Simulation summary

We ran r2SCAN+rVV10 on a surface O atom (bonded to H and Si, and to Hf of the adsorbate; 3.3 Å below the adsorbate-free surface's top heavy atom; one of 2 alike) beside intact adsorbed HfF4 on a-SiO2 carrying 2.1 trimethylsilyloxy groups and 2.1 OH per square nanometre (coverage 0.69 per nm²) (remark: one small patch, and a learned potential made the glass; the surface is metastable, as it has a lower form) and found that its bond length O-H is 0.97 Å, its bond length O-Si is 1.66 Å and its bond length O-Hf (to the adsorbate) is 2.32 Å. When a Ga atom (with a share of the trapped electrons; neighbours O at 1.90, 1.90, 1.93 and 1.95 Å; nearest metal In at 2.96 Å; 1.85 Å from the defect) at an O vacancy (charge 0; the missing O was bonded to 3 In and 1 Ga; nearest metals In at 1.7 Å, Ga at 1.8 Å, In at 2.2 Å, In at 2.6 Å and Ga at 3.0 Å) in In-Ga-O in the amorphous phase (In:Ga at. ratio 1:1) is calculated with r2SCAN ΔSCF (remark: not checked against measurements; a learned potential made the glass), the core-level Ga 2p binding-energy shift (relative to its element's mean in the defect-free film) is -0.57 eV. We ran TASK on r2SCAN+rVV10 geometries on a shorted metal-ferroelectric-metal structure of Pca2_1 Hf0.5Zr0.5O2(001) with Mo(110) as top and bottom electrodes (8 cation planes thick, ordered alloy, bcc Mo strained to fit the film, abrupt single-domain model, polarization counted from cubic fluorite, with 1 O added for each outermost cation at its top interface, polarized toward the top interface) (remark: not checked against measurements) and found that its out-of-plane electric field in the film (negative if it opposes the polarization) is 0.1 MV/cm. We ran DD-r2SCAN + one-dimensional multiphonon theory with HSE06 coupling on the hydrogen–oxygen complex (H_i–O_i) in bixbyite indium oxide [Ia-3] (net spin 1 μB at charge +2 and 0 μB at charge +1, in a metastable form at charge +2) (remark: the pair isn't bound at some charges; other routes probably dominate; such values missed their lab check badly, and real capture can be far faster) and found that its direct multiphonon capture cross-section at 300 K (electron capture at charge +2) is 4.1e-19 cm². We ran PBEsol (partly with r2SCAN force constants) + T-matrix and Boltzmann transport on platinum at the aluminum position (PtAl) in corundum (alumina) (charge -3, Pt relaxed off the site, no free-carrier scattering, 1e20 defects/cm³, averaged over directions) (remark: the same calculation in r2SCAN missed its lab check on dopants that give free carriers; the defect's scattering is probably a little low; may not be converged in the phonon mesh) and found that its reduction of the lattice thermal conductivity at 300 K is 49 % and its added thermal resistivity at 300 K is 26 m K/kW. When a C atom (in C4H10NSi; bonded to 3 H and C; one of 2 alike) of reacted SiH3(NEt2) (split into C4H10NSi (on Rh) and 3 × H (on Rh)) on adsorbate-free Rh (111) facet (coverage 1.01 per nm²) is calculated with PBEsol ΔSCF on r2SCAN+rVV10 geometries (remark: its lab check passed, but had no case like this; other products may be lower; the hole is probably overscreened in this small cell; a charge-transfer final state, so the main line may lie higher), the core-level C 1s binding energy (from the Fermi level, calibrated to one measured line) is 284.54 eV. When the reaction Ir(Me-amd)(CO)2* → Ir(CO)2* + Me-amd* on Ir(111) precovered with 11.2 Al per nm² (1.61 nm² cell, Me-amd: N,N'-dimethylacetamidinate) is calculated with RPBE//rev-vdW-DF2 (remark: the surface itself rearranges; an adsorbed state may be short-lived; the search may have missed a lower arrangement of the layer), the activation barrier from the adsorbed reactant is 0.05 eV. When the surface reaction Pt(CH2CHCH2)* + O* ⟶ Pt(CH2CHCH)* + OH* on the Pt(111) slab is calculated with optB88-vdW//rev-vdW-DF2 (remark: the same calculation in rev-vdW-DF2 missed its lab check), the activation barrier from the separately adsorbed reactants is 1.44 eV. We ran transition-state theory with Eckart tunneling on ωB97M-V//ωB97X-D3(BJ) on the vapor-phase conversion of SiH(CH3)3 and CF3 into SiH(CH2)(CH3)2 and CHF3 by an abstraction mechanism and found that its log10 of the reaction probability per collision (100 °C, high-pressure limit) is -8.3, its log10 of the reaction probability per collision (200 °C, high-pressure limit) is -7.7, its log10 of the reaction probability per collision (300 °C, high-pressure limit) is -7.2 and its log10 of the reaction probability per collision (400 °C, high-pressure limit) is -6.8. When a Ga atom (bonded to 5 O; 2.38 Å from the defect) at interstitial H (charge +1; as a hydroxyl; nearest metals Ga at 2.4 Å, Ga at 2.4 Å, Ga at 2.8 Å, Ga at 3.0 Å and Ga at 3.3 Å) in amorphous-phase Ga2O3 is calculated with DFT (r2SCAN) (remark: such values missed their lab check; a learned potential made the glass), the quadrupole coupling C_Q of ⁷¹Ga is -22.2 MHz and the field-gradient asymmetry η is 0.65. We ran HSE06-D3(BJ) on r2SCAN+rVV10 geometries on one HF molecule on free-standing graphene with a four-atom hole (one C and its three neighbours) (remark: r2SCAN+rVV10 missed its lab check on the few such cases measured; assumes that the spin changes freely; partly strain, at r2SCAN+rVV10's lattice constant) and found that its barrier to pass through the sheet from its physisorption well is 2.20 eV. When an N atom (in a molecule with no bond to the surface; bonded to 2 C and Hf; one of 3 alike) of intact adsorbed HfCp(NMe2)3 on ruthenium (0001) bearing a complete H adlayer in the fcc positions (coverage 0.99 per nm²) is calculated with r2SCAN on r2SCAN+rVV10 geometries (remark: at best metastable, as a reacted form is lower), the Bader charge of N (ground state) is -1.28 e, the Bader charge of N (with the core hole, counting its charge) is -1.19 e, the adsorbate's gain of Bader electrons with the core hole (which overstates the charge transfer) is 0.30 and the range of the initial-state N 1s shifts over the like atoms (highest less lowest) is 0.27 eV.